- InAlO₃ in #12: SevenNet-0+D3(BJ) (machine-learned potential) mean atomic volume 12 Å^3/atom
- Ni₃Al₄ in #12: PBEsol mean atomic volume 14 Å^3/atom
- GaAl₄Sb₅ in #44: r²SCAN mean atomic volume 29 Å^3/atom
- Ba₂TeS₅ in #35: PBEsol mean atomic volume 25 Å^3/atom
- Bi₂ScSbSe₂Te₄ in #6: PBE+D3(BJ) mean atomic volume 30 Å^3/atom
- HgBa₂CuO₄ in #123: PBEsol mean atomic volume 18 Å^3/atom
- Cd2Al4S7O in R3m: r²SCAN mean atomic volume 18 Å^3/atom
- Mo3CrN4 in P-3m1: PET-OMat-S (machine-learned potential) mean atomic volume 10 Å^3/atom
- MgCdZnTe₃ in #156: PBE mean atomic volume 33 Å^3/atom
- ZnCd₃P₈ in #21: PBEsol mean atomic volume 21 Å^3/atom
- Al₃Sb₂As in #119: MACE-MPA-0+D3(BJ) (machine-learned potential) mean atomic volume 27 Å^3/atom
- As₄S₃Se₃ in #8: PET-OMat-S+D3(BJ) (machine-learned potential) mean atomic volume 22 Å^3/atom
- Ti₅Pd₃Si₈ in #6: MACE-MPA-0 (machine-learned potential) mean atomic volume 15 Å^3/atom
- ScCu₂AlO₄ in #164: LDA mean atomic volume 11 Å^3/atom
- TiPdSi₂ in #11: PET-OMat-S (machine-learned potential) mean atomic volume 15 Å^3/atom
- AgCuAs₂S₂ in #31: PET-OMat-S (machine-learned potential) mean atomic volume 22 Å^3/atom